Simulation summary

formula; symmetry; case; method; remark; result
rhombohedral LAO; -; nitrogen at an interstitial site; HSE06; -; "d_min(N–O), q = +3 1.38 Å; d_min(N–O), q = +2 1.33 Å; d_min(N–O), q = 0 1.31 Å; d_min(N–O), q = -1 1.41 Å"
ZrSiO4 (zirconium silicate); I4_1/amd, no. 141; nitrogen at an interstitial site; HSE06; this charge state isn't settled; "d_min(N–O), q = +5 1.19 Å; d_min(N–O), q = +3 1.24 Å; d_min(N–O), q = 0 1.35 Å; d_min(N–O), q = -1 1.47 Å"